Calculated properties

r2SCAN meta-GGA gives Gd₂Ni₃B₆ (Cmmm, #65) a density ρ of 7.87 g/cm3, a formation energy with respect to competing phases of 23 meV atom⁻¹, a cohesive energy of the solid of 5.94 eV per atom and a DOS at the Fermi level of 0.26 per eV per atom. DFT (PBE) predicts that Hf₂SnS₅ (C2/m, #12) (spin polarization neglected) has a density ρ of 4.33 g/cm3 and a cohesive energy of the solid of 5.19 eV per atom. r2SCAN meta-GGA gives Gd2NH3 (P-3m1) a density ρ of 8.42 g/cm3, a formation energy with respect to competing phases of -8 meV atom⁻¹, a cohesive energy of the solid of 4.36 eV per atom and a DOS at the Fermi level of 0.02 per eV per atom. r2SCAN meta-GGA gives CaCo₄P₃ (P4/mmm, #123) a density ρ of 5.97 g/cm3, a cohesive energy of the solid of 4.58 eV per atom and a DOS at the Fermi level of 0.381 per eV per atom. r2SCAN meta-GGA predicts that KTlCu₂S₂ (P4/nmm, #129) has a density ρ of 5.71 g/cm3, a formation energy with respect to competing phases of 89 meV atom⁻¹, a cohesive energy of the solid of 3.31 eV per atom and a DOS at the Fermi level of 0.19 per eV per atom. r2SCAN meta-GGA gives CaIrIn4 (Pmma) a density ρ of 8.26 g/cm3, a formation energy with respect to competing phases of -19 meV atom⁻¹, a cohesive energy of the solid of 3.60 eV per atom and a DOS at the Fermi level of 0.21 per eV per atom. r2SCAN meta-GGA predicts that V₂CrB₆ (P6/mmm, #191) has a density ρ of 5.20 g/cm3, a formation energy with respect to competing phases of 6 meV atom⁻¹, a cohesive energy of the solid of 6.18 eV per atom and a DOS at the Fermi level of 0.40 per eV per atom. r²SCAN+rVV10 predicts that KBa₄Bi₃O (I4/mcm, #140) has a density ρ of 6.06 g/cm3, a formation energy with respect to competing phases of -40 meV atom⁻¹ and a cohesive energy of the solid of 3.75 eV per atom. r²SCAN+rVV10 predicts that BaS (P63/mmc) has a density ρ of 4.38 g/cm3 and a cohesive energy of the solid of 5.04 eV per atom. Experiment gives BaS (Fm-3m) a density of 4200 kg/m³ (298 K) and a cohesive energy of 918 kJ/mol (heats of formation). vdW-DF-cx predicts that LiSnN (P6₃mc, #186) has a density ρ of 5.15 g/cm3 and a formation energy with respect to competing phases of 24 meV atom⁻¹. DFT (PBE) predicts that CrMoF₆ (R3̄, #148) has a density ρ of 3.89 g/cm3, a formation energy with respect to competing phases of 1 meV atom⁻¹ and a cohesive energy of the solid of 4.62 eV per atom. DFT (PBE) predicts that Cs3InBr6 (P21/c) has a density ρ of 3.70 g/cm3, a formation energy with respect to competing phases of 6 meV atom⁻¹ and a cohesive energy of the solid of 2.73 eV per atom. DFT (PBE) gives K8Ni2Se2Cl7 (I4/mmm) a density ρ of 2.78 g/cm3, a formation energy with respect to competing phases of 75 meV atom⁻¹, a cohesive energy of the solid of 3.22 eV per atom and a DOS at the Fermi level of 0.30 per eV per atom. r²SCAN+rVV10 predicts that Cs₂CuO₃ (C2/c, #15) has a density ρ of 4.48 g/cm3 and a cohesive energy of the solid of 3.29 eV per atom. r²SCAN+U predicts that Mn₂FeO₆ (P4̄2₁m, #113) has a density ρ of 5.10 g/cm3 and a formation energy with respect to competing phases of 61 meV atom⁻¹. DFT (PBE) gives LiGd₂TaO₆ (P2₁/c, #14) a density ρ of 7.96 g/cm3, a formation energy with respect to competing phases of 30 meV atom⁻¹ and a cohesive energy of the solid of 6.68 eV per atom.